DFT results

compound & space group & functional & Drude plasma frequency [eV] & rms Fermi velocity ⟨v_F²⟩^(1/2) [×10⁵ m/s] & ρλ [×10⁻¹⁶ Ω m²] & ω$_{p}$,min [eV] & maximum plasma frequency [eV] & product of resistivity and electron mean free path along the most favourable axis [×10⁻¹⁶ Ω m²] \\
\hline
Au$_{8}$Sn$_{3}$Bi$_{3}$ & C2/m & DFT (r2SCAN) & 4.58 & 7.03 & 17.8 & 3.07 & 5.34 & 14.2 \\